Computed values

Q: What does r2SCAN+rVV10 give for C17H18N2S2 (space group P-1)?
A: The nearest neighbours (C–H) is 1.08 Å, the nearest neighbours (C–N) is 1.32 Å, the nearest neighbours (C–C) is 1.39 Å and the nearest neighbours (C–S) is 1.82 Å.

Q: What does r2SCAN+rVV10 give for HoSmBr₃ (space group C2/m, #12)?
A: The distance to the next valence band is 0.14 eV.

Q: What does r2SCAN+U give for W₂NbCrLi₄O₁₂ (space group P1, #1)?
A: The mean spins with what they induce (Cr) is 3 μB.

Q: What does r2SCAN give for Ac₄O₂Se₃F₂ (space group P-3m1, #164)?
A: The computed least direct gap is 2.84 eV and the computed band gap with spin-orbit coupling is 2.63 eV.

Q: What does r2SCAN+U give for MoV₂TaO₆ (space group R3, #146)?
A: The electrons per atom (filled shells, Ta 5d) is 2.4, the band centre from the valence band top (filled shells, Ta 5d) is -6.47 eV, the electrons per atom (filled shells, V 3d) is 3.4, the band centre from the valence band top (filled shells, V 3d) is -1.42 eV, the electrons per atom (filled shells, Mo 4d) is 4.1 and the band centre from the valence band top (filled shells, Mo 4d) is -3.93 eV.

Q: What does r2SCAN give for CaPdZn11 (space group C2/m)?
A: The interband ε2 (3 eV) is 12 and the interband ε2 (5 eV) is 4.7.

Task: estimate the r2SCAN result for CoMgSc₃ (space group P2₁/m, #11).
Answer: mean spins with what they induce (Co) 1.25 μB

Q: What does r2SCAN give for Ga₅ZnCa₆ (space group Cmmm, #65)?
A: The volume is 24.3 Å³/atom.

Q: What does HSE06 give for NiC₆N₂H₄Br₂ (space group Pmc2₁, #26)?
A: The computed least direct gap is 3.18 eV.

Q: What does r2SCAN+U+rVV10 give for FeRb₃Br₅ (space group Ibam, #72)?
A: The volume is 34.1 Å³/atom.

Q: What does r2SCAN+rVV10 shifted to the HSE06 gap give for PuRb₂Br₆ (space group Fm-3m, #225)?
A: The direct absorption at 589 nm is 0.00 per μm and the efficiency of an ideal solar cell 0.5 μm thick by direct absorption is 8.6 %.

Task: estimate the r2SCAN+rVV10 result for GaTlK₂I₄ (space group P2/m, #10).
Answer: mean Bader basin volume (K) 22.7 Å³, mean Bader basin volume (Tl) 33.3 Å³, mean Bader basin volume (Ga) 26.7 Å³ and mean Bader basin volume (I) 55.6 Å³

Q: What does r2SCAN give for AgPd₅Sc₃ (space group P6₃/mcm, #193)?
A: The plasma frequency is 4.68 eV, the rms Fermi velocity is 5.50 ×10⁵ m/s, the resistivity times mean free path is 13.0 ×10⁻¹⁶ Ω m², the lowest plasma frequency is 4.57 eV, the highest plasma frequency is 4.88 eV and the resistivity times mean free path along best axis is 12.1 ×10⁻¹⁶ Ω m².

Task: estimate the r2SCAN result for Cr₅N₆ (space group P6₃/mcm, #193).
Answer: nearest neighbours (Cr–N) 1.94 Å

Task: estimate the r2SCAN+rVV10 result for Ta2NbSe2S4 (space group P3m1).
Answer: computed band gap with spin-orbit coupling 0.00 eV

Q: What does HSE06 give for Rb2K3IrO6 (space group C2/m)?
A: The computed band gap is 1.34 eV.

Task: estimate the r2SCAN result for Cu₃ErPb₂Sr₂O₈ (space group P4/mmm, #123).
Answer: electron mass (in the ab plane) 0.70 m_e and electron mass (along c) 3.1 m_e

Task: estimate the r2SCAN result for PbAu₂Ca₂ (space group P4/mbm, #127).
Answer: field gradient Vzz (Ca) 1.98 ×10²¹ V/m², field gradient's asymmetry (Ca) 0.32, quadrupole coupling size (Ca) 1.96 MHz, highest NQR line (Ca) 0.415 MHz, field gradient Vzz (Pb) 13.4 ×10²¹ V/m² and field gradient's asymmetry (Pb) 0.00

Task: estimate the r2SCAN result for Sn₃Pd₂RuMg₃ (space group P-62m, #189).
Answer: colour CIELAB (L*) 74, colour CIELAB (a*) 1, colour CIELAB (b*) -1 and colour CIELAB (C*) 1

Q: What does r2SCAN with spin–orbit coupling give for Tl(NH3)2Br (space group C2/c)?
A: The valence spin splitting is 0.00 meV, the valence spin splitting coefficient α is 0.00 eV Å, the conduction spin splitting is 0.00 meV and the conduction spin splitting coefficient α is 0.00 eV Å.

Task: estimate the r2SCAN+rVV10 result for Zr4SnTe5 (space group C2/m).
Answer: resistivity times mean free path along worst axis 66.3 ×10⁻¹⁶ Ω m²

Q: What does r2SCAN give for CuNiZrHf (space group Amm2, #38)?
A: The quadrupole coupling size (Zr) is 11.6 MHz, the highest NQR line (Zr) is 3.38 MHz, the field gradient Vzz (Ni) is 3.69 ×10²¹ V/m², the field gradient's asymmetry (Ni) is 0.22, the quadrupole coupling size (Ni) is 14.4 MHz and the highest NQR line (Ni) is 7.28 MHz.

Task: estimate the r2SCAN result for IrScO₄ (space group P2₁/c, #14).
Answer: hole mass (at 5° from c) 3.1 m_e, hole mass (along b) 5.2 m_e and hole mass (at 5° from the normal to the bc plane) 9.1 m_e

Q: What does r2SCAN give for the 119Sn Mössbauer spectrum of SnTi₄C₂As (space group P-6m2, #187)?
A: The isomer shift against CaSnO3 or SnO2 (Sn) is 2.05 mm/s, the quadrupole splitting (Sn) is 2.57 mm/s, the field gradient Vzz (Sn) is -31.0 ×10²¹ V/m² and the field gradient's asymmetry (Sn) is 0.00.